{"formula": "W₂S₃Se", "case": "2D form", "xc": "GLLB-SC", "hole conductivity effective mass (directional harmonic mean) [m₀]": 0.422}
{"formula": "Pb₂ZrTiO₆", "sg": "Amm2", "case": "-2% uniaxial strain along [010]", "xc": "DFT (LDA)", "remark": "doubtful", "hole conductivity effective mass (directional harmonic mean) [m₀]": 0.561}
{"formula": "SnSiO₄", "sg": "I-4", "case": "+1% biaxial strain in the (110) plane, other dimensions held", "xc": "DFT-PBEsol", "remark": "doubtful", "hole conductivity effective mass (directional harmonic mean) [m₀]": 4.870}
{"formula": "TiGeO₄", "sg": "Pmmm", "xc": "DFT-PBE", "hole conductivity effective mass (directional harmonic mean) [m₀]": 1.785}
{"formula": "LaZrNO₂", "sg": "Pmma", "case": "at 2.5 GPa", "xc": "revPBE", "remark": "doubtful", "hole conductivity effective mass (directional harmonic mean) [m₀]": 0.618}
{"formula": "GeSi3O8", "sg": "P3", "case": "-4.5% uniaxial strain along [1-100], other dimensions held", "xc": "DFT-PBEsol", "remark": "doubtful", "hole conductivity effective mass (directional harmonic mean) [m₀]": 2.496}
{"formula": "HfSn₃O₈", "sg": "C222", "xc": "DFT (r2SCAN)", "remark": "doubtful", "hole conductivity effective mass (directional harmonic mean) [m₀]": 2.785}
{"formula": "CaBeS₄", "sg": "P2₁/c", "xc": "DFT-PBE", "remark": "doubtful", "hole conductivity effective mass (directional harmonic mean) [m₀]": 0.469}
{"formula": "Mg3Zn3P4", "sg": "P-43m", "xc": "DFT-PBE", "hole conductivity effective mass (directional harmonic mean) [m₀]": 0.241}
{"formula": "spinel MgRh₂O₄", "xc": "DFT-PBEsol", "hole conductivity effective mass (directional harmonic mean) [m₀]": 2.809}
{"formula": "YScGaN₃", "sg": "Imm2", "xc": "GLLB-SC", "hole conductivity effective mass (directional harmonic mean) [m₀]": 0.544}
{"formula": "Hf₃ZrO₈", "sg": "P-4m2", "case": "+0.8% biaxial strain in the (110) plane", "xc": "DFT-PBE", "remark": "doubtful", "hole conductivity effective mass (directional harmonic mean) [m₀]": 1.197}
{"formula": "ScGa2AlO6", "sg": "Cm", "case": "+1.5% biaxial strain in the (001) plane", "xc": "DFT (LDA)", "remark": "doubtful", "hole conductivity effective mass (directional harmonic mean) [m₀]": 1.155}
{"formula": "GaTe", "case": "2D form", "xc": "DFT-PBE", "remark": "doubtful", "hole conductivity effective mass (directional harmonic mean) [m₀]": 1.800}
{"formula": "Zr₃Si₃N₈", "sg": "R3", "case": "on the lattice of Ge3Si3N8", "xc": "DFT (LDA)", "hole conductivity effective mass (directional harmonic mean) [m₀]": 2.167}
{"formula": "wurtzite CuCl", "xc": "DFT-PBEsol", "hole conductivity effective mass (directional harmonic mean) [m₀]": 0.787, "experiment": "CuCl (F-43m): hole mass = 2 m_e"}